formula & system & method & remark & Fermi level position with respect to the valence band edge (EF − Ev) [eV] & doping-induced increase in optical bandgap [eV] & electron effective mass from the plasma frequency [mₑ] & unscreened plasma frequency [eV] \\
\hline
InN (P63mc) with S on 1.39% of the N sites (4.5×10²⁰ cm⁻³) & periodic array of neutral dopants, at the undoped r2SCAN lattice, no spin-orbit coupling & LAK on r2SCAN geometries & the same calculation in HSE06 missed its lab check & 1.535 & 1.292 & 0.325 & 1.37 \\